Calculated properties

- chalcopyrite-type ZnGeP2, Zn_Ge^0 defect, calculated in a cell of 32 atoms: r2SCAN meta-GGA mean outward shift of the defect site's first shell of neighbours 0.016 Å, largest shift of a host atom 0.062 Å